DFT results

ordered Sr0.5Ca0.5TiO3, (100)-oriented film, with a thickness of about 8 Å | DFT-PBE | unit-cell parameter a: 5.474 Å | lattice constant b: 7.882 Å | ⟨dNN⟩: 1.997 Å | distance between the outermost atomic planes: 7.410 Å
(1 0 0) HfSnO4 surface (P-42_1m, tetragonal), 4.8 Å thick film | DFT-PBE | electron affinity χ: 5.46 eV